Calculated properties

## Y-doped rocksalt AlN with 33.3% of the cation sites substituted, zero external stress, random alloy modelled by one Al32Y16N48 SQS
DFT (LDA) results
remark: the same calculation in r2SCAN+rVV10 missed its lab check
energy relative to the wurtzite phase: 211.7 meV per formula unit

## cubic Al (No. 225), O_i, energetically preferred site, O with 4 neighboring Al, referenced to O2 gas
DFT (r2SCAN) results
remark: this method missed its lab check on heats of solution
solution energy (without zero-point energy): -3.55 eV
solution energy (with zero-point energy): -3.52 eV

## dissociation of adsorbed CH2NH into adsorbed CHNH and H on Mo(111)
harmonic transition-state theory on optB88-vdW//rev-vdW-DF2 results
remark: the same calculation in rev-vdW-DF2 missed its lab check on barriers
log10 of the forward rate constant in s⁻¹ (200 °C): 8.0
log10 of the forward rate constant in s⁻¹ (300 °C): 8.9
log10 of the forward rate constant in s⁻¹ (400 °C): 9.5
log10 of the backward rate constant in s⁻¹ (300 °C, per site at unit coverages): 7.3
log10 of the reaction probability per collision from the gas (300 °C): 0.0

## amorphous indium gallium oxide with an atomic In:Ga ratio of 1:5, O atom (bonded to 1 In and 2 Ga at 1.87 to 2.11 Å), quenched structure 2, no defects
LAK on r2SCAN geometries results
remark: such values missed their lab check; a learned potential made the glass
quadrupole coupling C_Q of ¹⁷O: 5.32 MHz

## Al substitutional at the Se site of freestanding single-layer 2H-MoSe2
hybrid DFT (HSE06) results
remark: such values missed their lab check
transition level above valence band (+1/0): 0.12 eV
transition level below conduction band (+1/0): 1.86 eV
transition level relative to the vacuum level (+1/0): -5.60 eV
transition level above valence band (0/-1): 1.03 eV
transition level below conduction band (0/-1): 0.94 eV
transition level relative to the vacuum level (0/-1): -4.69 eV

## cubic NiAl (No. 221), H_i, lowest-energy site, H coordinated by 2 Ni
DFT (r2SCAN) results
shortest H-Ni distance: 1.57 Å
distance of H from the nearest ideal Ni site: 1.43 Å

## amorphous gallium zinc oxide with an atomic Ga:Zn ratio of 1:5, Zn atom (bonded to 4 O; 3.51 Å from the defect) at an O vacancy (charge +2; the missing O was bonded to 1 Ga and 3 Zn; nearest metals Zn at 2.3 Å, Zn at 2.4 Å, Ga at 2.7 Å, Zn at 2.7 Å and Zn at 3.2 Å)
DFT (r2SCAN) results
remark: such values missed their lab check; a learned potential made the glass
quadrupole coupling C_Q of ⁶⁷Zn: 11.7 MHz
field-gradient asymmetry η: 0.21

## conversion of surface-bound cyclo[CCHCH(O)CHCHCH] to cyclo[CCCH(O)CHCHCH] by O adatoms, with OH* as co-product, on Ir(211)
RPBE//rev-vdW-DF2 results
remark: not checked against measurements
reaction energy (each species adsorbed separately): 0.18 eV

## Ta-doped InGaZnO4 (R3m, 11.1% of Ga sites substituted, 1.4×10²¹ cm⁻³), periodically doped crystal, Ga and Zn segregated by layer, neutral dopants, cell held at the pristine r2SCAN size and shape, no spin-orbit interaction
LAK on r2SCAN geometries results
remark: not checked against measurements
band velocity relative to the undoped band's (corrected for the array's band folding, at the Fermi surface): 0.98
spectral weight kept by the unfolded band (at the Fermi surface): 94 %
share of the band on Ta (at the Fermi surface): 2.8 %
share of the band on the replaced atom before doping (at the Fermi surface): 2.0 %

## In-As bond oxidation in an aqueous medium with H2O2 as the oxidizing agent (InAs represented by an InCl2(H2O)-AsH2 cluster), 3 additional explicit water molecules, 1 M etchant, stepwise oxidation
LC-ωPBE-D3(BJ)/SMD//B3LYP-D4 results
remark: this method missed its lab check; B3LYP-D4 and ωB97M-V disagree, so the saddle may be misplaced; the metal has fewer neighbors than in many solids, so may react far more easily than its film; the metal may hold too few waters; ωB97M-V's barriers on metals are below measured ones
Gibbs energy barrier at 25 °C (largest rise from the reactants or any minimum reached first): 130.6 kJ/mol
log10 of the Eyring rate per bond in s⁻¹ (25 °C, 1 mol/L of etchant): -10.1

## isolated Pt atom on substrate-free 1H-WSe2 single layer with a through-thickness Se divacancy, one Se atom missing from each face at the same lateral site
RPBE on r2SCAN+rVV10 geometries results
remark: not checked against measurements; the saddle is unconfirmed; assumes that the spin changes freely; leaving the opening costs more
barrier to pass through the sheet from where it lands: 2.33 eV

## reaction Al(acac)(CH3)* → Al(acac)* + CH3* on Rh(211), acac: acetylacetonate
rev-vdW-DF2 results
remark: this method puts whole depositions too far uphill
reaction energy (each species adsorbed separately): -0.45 eV